Calculated properties

Q: What does r2SCAN+rVV10 give for a surface Si atom (bonded to 3 O, and to C of the adsorbate; 1.3 Å below the adsorbate-free surface's top heavy atom) beside reacted CF2 (inserted into a surface Si-O bond) on dehydrated a-SiO2 (strained, exposed Si sites, 1.4 free OH nm⁻²) (coverage = 0.69/nm2) (remark: one small patch, and a learned potential made the glass; the surface is metastable, as it has a lower form; other products may be lower)?
A: The shortest Si-O bond distance is 1.63 Å, the maximum bond distance r_max(Si–O) is 1.66 Å and the length of the Si-C bond to the adsorbed species is 1.93 Å.